Task: estimate the DFT (PBEsol) result for the band of the antisymmetric Si-N stretch of NH bonded to two Si (mixed with the bend of NH bonded to two Si; 9 modes per cell) on β-Si3N4(0001) with 6.0 Cl and 6.0 NH per nm² (1.5 nm² supercell) (remark: such values missed their lab check in r2SCAN+rVV10).
Answer: intensity-weighted mean harmonic frequency 942 cm-1

Q: What does r²SCAN-D4/SMD//B3LYP-D4 give for the aqueous cleavage of the Si-O bond of Si(OSiH3)2F-OSiH3 (a cluster model of SiO2) by acetic acid (3 further explicit waters, etchant at 1 mol/L, associative path) (remark: this method missed its lab check)?
A: The activation free energy at 25 °C (largest rise from the reactants or any earlier minimum) is 79.0 kJ/mol and the log10 of the Eyring rate constant per bond (s⁻¹) at 25 °C and 1 M etchant is -1.0.

Q: What does r²SCAN with a full core hole give for an O atom (neighbours Zn at 1.96 Å (which has 5 O), Zn at 1.99 Å (4 O), Zn at 2.00 Å (4 O), In at 2.21 Å (6 O)) in amorphous InGaZnO4 cooled from the melt at 3 K/ps (non-defective cell, melt-quench realization 6, spectrum broadened by 1 eV, photon energies calibrated using the experimental ZnO peak) (remark: such values missed their lab check; a learned potential made the glass)?
A: The O K-edge onset energy (σ = 0.25 Mb) is 531.75 eV, the O K-edge XAS centroid (528–548 eV) is 538.60 eV, the location of the 1st of 3 maxima in the O K-edge absorption cross-section is 533.9 eV, the O K-edge XAS peak position (peak 2 of 3) is 537.4 eV and the E_peak (O K-edge absorption, peak 3 of 3) is 539.5 eV.

Task: estimate the HSE06 ΔSCF on r²SCAN geometries result for an In atom (with a share of the trapped electrons; neighbours O at 2.14, 2.25, 2.35, 2.54 and 2.54 Å; nearest metal Ga at 2.70 Å; 3.58 Å from the defect) at interstitial H (charge -1; as a hydroxyl; nearest metals Zn at 2.5 Å, Zn at 2.5 Å, Ga at 2.6 Å, Ga at 2.6 Å and Ga at 2.9 Å) in amorphous oxide with a metal composition of In:Ga:Zn = 1:2:1 (remark: not checked against measurements; a learned potential made the glass; metals trap two of the electrons, and in HSE06 such forms are almost never as stable as charge +1; includes a lasting rearrangement of the glass; without the cell's charged background, about 0.2 eV higher per unit of positive charge).
Answer: In 3d XPS binding energy shift vs. the mean over In atoms in the defect-free film -0.19 eV